Simulation summary

crystal  case  method  remark  net charge on As from ground-state IAO population analysis [e]
Al₂O₃ on In₀.₅Ga₀.₅As(001) (As-term.)  As atom (bonded to 1 As at 2.55 Å, 1 Ga at 2.59 Å and 1 In at 2.76 Å; 0.0 Å from the defect's centre; 0.9 Å into the In0.5Ga0.5As from the interface) at an As dangling bond (backed by one Al, one Ga and one In) (charge +1; 0.9 Å into the In0.5Ga0.5As from the interface) in a stack  HSE06  one small model of the interface; the alloy is an ordered stand-in; atoms move off their sites; the defect has rebonded away from its first site  -0.14
epitaxial Al₀.₂₅Ga₀.₇₅As on GaAs(001) with no misfit strain relaxation  As atom (bonded to 1 Al at 2.45 Å and 3 Ga at 2.46 Å; 0.7 Å into the GaAs from the interface) in a stack  HSE06  one small model of the interface; the alloy is an ordered stand-in  -0.14